Simulation summary

elementary step SiOH* + * → OH* + Si* on Ru(10$\bar{1}$5) / r2SCAN+rVV10//rev-vdW-DF2 (remark: the same calculation in rev-vdW-DF2 missed its lab check) / activation barrier from the adsorbed reactant: 1.09 eV
elementary step SiHBr$_{2}$* + * → SiHBr* + Br* on Mo(111) / optB88-vdW//rev-vdW-DF2 (remark: the same calculation in rev-vdW-DF2 missed its lab check; a reactant or product has no intact minimum; further bonds break past the saddle) / activation barrier from the adsorbed reactant: 0.13 eV